Formula & Space group & Case & Method & Nuclear quadrupole coupling constant (NQCC) of gallium-69 [MHz] & Local spin population from Voronoi analysis [electrons] \\
\hline
wurtzite GaN & P6₃mc, hexagonal & complex of H in an interstitial position and Li at the Ga position, charge +1, spin 1, about Cs symmetry, nucleus: Ga with 4 N at 1.93 to 1.95 Å, 1.95 Å from the atom with the most spin, mean of 2 alike, the higher in isotropic coupling's size of 2 such & DD-PBE0 on HSE06 geometries & 13.6 & -0.005 \\